DFT results

Within PBEsol, NiInSn in Amm2 is found to have a density of 8.545 g/cm³, a mean distance to the nearest neighbour of 2.705 Å, a lattice constant a of 3.006 Å, a lattice constant b of 3.135 Å, a lattice constant c of 12.05 Å and a mean distance from the Ni site to its 12 nearest neighbours of 2.831 Å.